{"formula": "CdZn4O5", "sg": "I-4", "case": "N substituting for O (next to 1 Cd and 3 Zn), 1 in 15", "xc": "r²SCAN", "substitution energy [eV]": 4.7}
{"formula": "rhombohedral Zn7S4Te3", "sg": "R3m", "case": "I on the Te site (site 1 of 3), 1 out of 9", "xc": "GGA-PBEsol", "remark": "doubtful: it relaxed to a cell whose proportions differ from the given one's by over 8%", "substitution energy [eV]": 0.9}
{"formula": "Zn2InPN4", "sg": "Pmn21", "case": "Cd substituting for In, 1 in 4", "xc": "SOGGA", "remark": "doubtful: it includes the strain energy of another functional's geometry", "substitution energy [eV]": 1.9}
{"formula": "UIr2", "sg": "Fd-3m", "case": "La substituting for U, 1 in 8", "xc": "DFT-LDA", "substitution energy [eV]": -0.4}
{"formula": "tetragonal Ba2CoAgN", "sg": "P4/mmm", "case": "Cl on the N site, 1 out of 6", "xc": "HSE", "substitution energy [eV]": -1.2}
{"formula": "SrNi2Ga9", "sg": "P6/mmm", "case": "Cd substituting for Ga (2-fold site), 1 in 18", "xc": "GGA-PBEsol", "remark": "doubtful: the cell's symmetry or starting geometry may have kept it from a lower structure", "substitution energy [eV]": 0.6}
{"formula": "trigonal SrAl2Ge2O8", "sg": "P-3", "case": "S on the O site (2-fold site), 1 out of 24", "xc": "r²SCAN+D3(BJ)", "substitution energy [eV]": 3.7}
{"formula": "Fe4Pd5", "sg": "I4/mmm", "case": "Cr substituting for Fe, 1 in 12", "xc": "GGA-PBEsol", "remark": "doubtful: the result may have an error that comes from the set-up or the analysis", "substitution energy [eV]": 0.8}
{"formula": "tetragonal Fe2CoAl4", "sg": "I4/mmm", "case": "Sn on the Al site, 1 out of 16", "xc": "HSE", "substitution energy [eV]": 1.0}
{"formula": "stannite Cu2ZnSiTe4", "case": "Be on the Si site, 1 out of 5", "xc": "r²SCAN", "remark": "doubtful", "substitution energy [eV]": -0.4}
{"formula": "cotunnite HfO2", "sg": "Pnma", "case": "Ru on the Hf site, 1 out of 8", "xc": "r²SCAN+rVV10", "substitution energy [eV]": 9.5}
{"formula": "cubic HfFe4Pt", "sg": "F-43m", "case": "Ta on the Hf site, 1 out of 4", "xc": "PET-OMat-S (machine-learned potential)", "substitution energy [eV]": 0.5}
{"formula": "trigonal Rb3NaW2O8", "sg": "P-3m1", "case": "Mo on the W site, 1 out of 6", "xc": "r²SCAN+rVV10", "substitution energy [eV]": 0.6}
{"formula": "sulvanite-type Cu3TaTe4", "case": "P on the Te site, 1 out of 16", "xc": "HSE", "remark": "doubtful: it includes the strain energy of another functional's geometry", "substitution energy [eV]": 1.3}
{"formula": "Ge2Si2C", "sg": "Imm2", "case": "Al substituting for Si (site 1 of 4), 1 in 20", "xc": "PET-OMAD-S (machine-learned potential)", "substitution energy [eV]": 0.6}
{"formula": "orthorhombic CdP2", "case": "Pb on the P site (site 2 of 2), 1 out of 16", "xc": "SevenNet-0+D3(BJ) (machine-learned potential)", "substitution energy [eV]": 1.3}
{"formula": "orthorhombic ZrNbO4F", "sg": "P222_1", "case": "Cl on the O site (next to 1 Nb), 1 out of 16", "xc": "GGA-PBEsol", "substitution energy [eV]": 2.5}
{"formula": "Pd3AuSn2Sb6", "sg": "R-3", "case": "Cu substituting for Pd, 1 in 6", "xc": "r²SCAN+rVV10+SOC", "remark": "doubtful: it includes the strain energy of another functional's geometry", "substitution energy [eV]": 1.3}
{"formula": "monoclinic BaV3O8", "sg": "P2_1/m", "case": "La on the Ba site, 1 out of 4", "xc": "HSE", "remark": "doubtful: it includes the strain energy of another functional's geometry", "substitution energy [eV]": 0.2}
{"formula": "tetragonal CuAlTe2", "sg": "I-42d", "case": "Ge on the Te site, 1 out of 16", "xc": "GGA-PBEsol", "substitution energy [eV]": 1.9}
{"formula": "orthorhombic Ba2In5Al3", "sg": "C222", "case": "Ga on the Al site (5-fold site), 1 out of 9", "xc": "MACE-MPA-0 (machine-learned potential)", "substitution energy [eV]": -0.3}
{"formula": "tetragonal Ti5Te4", "sg": "I4/m", "case": "Br on the Te site, 1 out of 12", "xc": "PET-MAD-S 1.6 (machine-learned potential)", "substitution energy [eV]": 0.5}
{"formula": "trigonal Ti2W3C2N3", "sg": "P3m1", "case": "O on the C site (next to 6 W), 1 out of 8", "xc": "r²SCAN", "substitution energy [eV]": 0.7}
{"formula": "L12 Pd3Sn", "sg": "Pm-3m", "case": "Zr substituting for Pd, 1 in 24", "xc": "PET-OMAD-S (machine-learned potential)", "substitution energy [eV]": -0.5}
{"formula": "orthorhombic MgZnO2", "sg": "C222", "case": "Al on the Zn site (site 2 of 2), 1 out of 12", "xc": "GGA-PBEsol", "substitution energy [eV]": -2.6}
{"formula": "Y2Pt9Sb", "sg": "P4/mmm", "case": "Zr substituting for Y, 1 in 4", "xc": "r²SCAN+SOC", "substitution energy [eV]": -0.3}
{"formula": "rhombohedral Mg2YBiO6", "sg": "R3", "case": "W on the Bi site, 1 out of 4", "xc": "vdW-DF-C09", "remark": "doubtful: it includes the strain energy of another functional's geometry", "substitution energy [eV]": -5.8}
{"formula": "tetragonal GeSe2", "sg": "I-42d", "case": "W on the Ge site, 1 out of 10", "xc": "r²SCAN", "substitution energy [eV]": 1.1}
{"formula": "rhombohedral MgCd5Se6", "sg": "R3", "case": "Te on the Se site (site 2 of 4), 1 out of 12", "xc": "PET-OMat-S (machine-learned potential)", "substitution energy [eV]": 0.4}
{"formula": "trigonal Sc2GaAl3N6", "sg": "P3m1", "case": "As on the N site (site 5 of 6), 1 out of 24", "xc": "DFT-LDA", "remark": "doubtful: it includes the strain energy of another functional's geometry", "substitution energy [eV]": 6.6}
{"formula": "monoclinic Cs2PdBi2", "sg": "C2/c", "case": "Rb on the Cs site (18-fold site), 1 out of 12", "xc": "rev-vdW-DF2", "remark": "doubtful: it includes the strain energy of another functional's geometry", "substitution energy [eV]": 0.2}
{"formula": "monoclinic Pb4Sn3S5Se2", "sg": "Cm", "case": "Sb on the Sn site (site 1 of 3), 1 out of 9", "xc": "GGA-PBEsol", "substitution energy [eV]": 1.0}